Computed values

formula; space group; functional; result
Sc4Hf3O12; No. 2; TASK; theoretical TASK lowest direct band gap minus fundamental band gap 0.07 eV
BaLaTi2O6; No. 123; DFT-r2SCAN; bulk modulus K 189 GPa
TiAg20Au15; No. 25; DFT-PBEsol; bulk modulus K 142 GPa
HfTaB3; Cmcm; DFT-r2SCAN; E_form -0.99 eV per atom
2H-CdI2; P-3m1; r²SCAN+rVV10; "sliding barrier ΔE_slide 1.16 meV/Å^2; energy barrier for interlayer sliding at the more resistant gap if two exist 1.16 meV/Å^2"
CuIrF6; No. 148; r²SCAN+rVV10; E_form -1.76 eV per atom
In2AlN3; No. 36; HSE06 (on a learned potential's structures, which DFT didn't relax again where its forces were small, with any size correction from that potential's own relaxations, and in HSE06's lattice); HSE06-calculated migration energy Em of Cu_i along the easiest route 0.796 eV
Hf2CoAs; No. 11; DFT-r2SCAN; E_form -0.76 eV per atom
Y5As2Se; No. 62; r²SCAN+rVV10; cell volume per atom 24.1 Å³ per atom
CaIr2O6; No. 162; DFT-r2SCAN; theoretical direct gap Eg^dir 0.55 eV
PmAgBi2; No. 129; r²SCAN+rVV10; "calculated density 10.42 g/cm³; energy relative to competing phases -16 meV atom⁻¹; total DOS at the Fermi energy 0.36 per eV per atom"
La4PS3; No. 139; r²SCAN+rVV10; cell volume per atom 25.8 Å³ per atom